| formula | system | method | remark | ⁷⁵As principal hyperfine coupling constant of smallest magnitude [MHz] | intermediate-magnitude principal value of the ⁷⁵As hyperfine tensor [MHz] | principal HFCC A(⁷⁵As), greatest in magnitude [MHz] |
|---|---|---|---|---|---|---|
| GaAs | Ta_i center, charge +2, spin 3/2, about Td symmetry, nucleus: As with 4 Ga at 2.37 to 2.47 Å, 5.05 Å from the atom with the most spin, mean of 4 alike | HSE06 | the isotropic part lacks core polarization; in a test radical the isotropic part was over 25% off the all-electron value | 11.4 | 11.4 | 12.0 |